DFT results

According to PBE+D3, the neutral point defect Li_i in Sn2GeSiO8 in #5 (supercell size: 24 atoms, reference: pure elements) has an E_form of -2.4 eV.
According to r2SCAN+rVV10, Ta2NbGe6 in #21 (remark: doubtful: it includes the strain energy of another functional's geometry) has an energy of mixing ΔE_mix (reference states: TaGe2 and NbGe2, both in space group P6222) of -0.669 meV per atom.
At the PBE+D3(BJ) level, In6Ga6S6TeSe5 in #157 shows a density of 4.898 g cm⁻³, a nearest-neighbor distance averaged over all atoms of 2.520 Å, a lattice parameter a of 6.629 Å, a lattice parameter c of 16.23 Å, an average distance between Se and its 3 nearest neighbours of 2.613 Å and an average distance between Te and its 3 nearest neighbours of 2.780 Å.
According to LDA, the point defect Zn_Al in Ti2AlN in #194 (doped with 25% zinc) has an electronic density of states near the Fermi level (within about 0.4 eV) of 0.434 states/eV per atom.
At the PET-OMat-S (machine-learned potential) level, Ga2AlAs2Sb in #8 shows a volume per atom of 26 Å³/atom.
According to revPBE, a (11-20)-oriented surface of Pb2SSe in #166 (film 8.5 angstroms in thickness) has an E_vac − E_CBM of 3.3 eV.
According to r2SCAN+rVV10, a (1 1 0)-oriented surface of Heusler LiPd2Ge in #225 (film 10.6 angstroms in thickness) has an electron work function of 4.2 eV.
At the PBEsol level, a (110) film of GaN (about 10 Å thick) shows an E_vac − E_CBM of 4.2 eV.
At the PBE+D3(BJ) level, the neutral point defect V_Pt (next to 6 Se) in Pt3TeSe5 in #8 (calculated in a cell of 27 atoms) (remark: doubtful: the cell, or its vacuum, may be too small for this result) shows an average nearest-neighbor outward relaxation at the defect site of 0.118 Å and a maximum atomic displacement in the host lattice of 0.363 Å.
At the PBEsol level, N substituting for O (next to 3 Cd and 3 Zn) in MgCdZnO3 in P3m1 (1 in 12) shows a substitution energy E_sub of 4.4 eV.
According to PBE, CsKPdBr4 in Pmmm has a static εr of 6.
According to PBE+D3(BJ), Ti2Cl3Br3 in R3 has a magnetic moment of 0.2 μB per atom.
According to PBEsol, a (11-20)-oriented surface of Ga3AlAs4 in #156 (film 4.1 angstroms in thickness) has an ionization energy of 5.5 eV.
According to PBE, the point defect P_Si (site 2 of 2) in TaSi4C5 in #44 (doped with 25% phosphorus) has an electronic density of states near the Fermi level (within about 0.4 eV) of 0.234 states/eV per atom.
At the revPBE+D3 level, a (11-20)-oriented surface of InGa2Sb3 in #156 (film 4.4 angstroms in thickness) (remark: doubtful: it includes the strain energy of another functional's geometry) shows an E_surf of 0.5 J m-2.
According to PBEsol, TaNbN2 in P-6m2 has a ΔEf of -1.3 eV atom⁻¹.
At the r2SCAN level, K4SeS in #123 shows a polycrystalline shear modulus in the Voigt-Reuss-Hill approximation of 9.17 GPa, an E_Hill of 23.69 GPa, an energy of mixing ΔE_mix (reference states: K2Se and K2S, both in space group Fm-3m) of 3.046 meV per atom, an isotropic Poisson ratio (VRH) of 0.292, a polycrystalline longitudinal elastic wave velocity vl of 3.884 km s⁻¹ and a transverse elastic wave velocity in the polycrystal of 2.106 km s⁻¹.
According to r2SCAN, the (010) surface of TaWMo3 in Cm (6.7 Å film) has an electronic density of states near the Fermi level (within about 0.2 eV) of 0.885 states/eV per atom.
At the MACE-MPA-0 (machine-learned potential) level, Mg5CdO6 in #12 shows a ΔEf of -2.5 eV atom⁻¹.
According to PBEsol, the point defect Mn_Hf in L12 HfIr3 (site fraction 1/8) has a substitution energy E_sub of 3.1 eV.
At the PBE level, YSc2InN4 in #139 shows a lattice parameter a of 4.692 Å and a lattice parameter c of 9.304 Å.
At the PBE+D3(BJ) level, a sheet of InGaSe2 in R3m (2 layers) shows a nearest-neighbor distance averaged over all atoms of 2.572 Å, a distance between the outermost atomic planes of 13.29 Å and a mean layer spacing of 8.168 Å.
According to r2SCAN, the neutral point defect V_Ge (site 2 of 2) in alpha-Ge3N4 (calculated in a cell of 28 atoms) has a net μ_spin per cell of 4 μB and a maximum atom-resolved spin moment of 0.692 μB.
According to PBE, the (001) surface of FeSi-type RuSi in P213 (11.7 Å film) has an electron work function of 4.5 eV.